Computed values

crystal, space group, case, theory, remark, v = 0 → 1 transition wavenumber in this mode's one-dimensional anharmonic potential [cm^-1], ν_anh(0→2) [cm^-1], anharmonic fundamental ν01 after H → D isotopic substitution [cm^-1], anharmonic H/D frequency ratio, percentage change in wavenumber from harmonic to anharmonic [%]
CuAu-I ordered InGaAs₂, No. 115, "Hᵢ–S_As pair, In and Ga in alternate (001) planes (the real alloy is mostly random), charge 0, Cs symmetry, local vibrational mode: the highest of 5, mainly a stretch of Ga-H", r2SCAN meta-GGA, the neighbours' giving way would lower it by roughly 1%, 1632, 3198, 1174, 1.390, -4.0
hafnium oxide, No. 29, "Hᵢ–N_O pair, charge +2, at a 3-fold site of O, C1 symmetry, local vibrational mode: the highest of 4, mainly a stretch of N-H", r2SCAN meta-GGA, -, 3275, 6393, 2421, 1.353, -4.4